First-principles data

## tetragonal scheelite VBiO₄, chlorine-on-oxygen substitution, with 3.12% chlorine
GGA-PBEsol results
net spin magnetization integrated over the cell: 1 μB

## Ta3N5 (Cmcm), (001) surface, 5.2 Å film
PW91 results
remark: doubtful: it includes the strain energy of another functional's geometry
surface energy: 1.8 J m-2

## Ga3As2Bi (I-4m2)
MACE-MPA-0 (machine-learned potential) results
V/N: 27 Å3/atom

## PtHfS₂Se₂ (Pm, no. 6), neutral sulfur antisite on the selenium site (next to 1 Hf and 2 Pt), 24-atom host supercell, chemical potentials taken from the elemental phases
rev-vdW-DF2 results
E_form: -0.3 eV